Calculated properties

HgZn4S2Te3 (space group R3m), (11-20) surface, 6.2 Å film / r²SCAN+rVV10 / theoretical band gap: 1.92 eV
Sc3Pd2 (space group P4/mbm), (100)-oriented surface, film thickness 3.6 Å / HSE06 hybrid DFT / theoretical band gap: 0.00 eV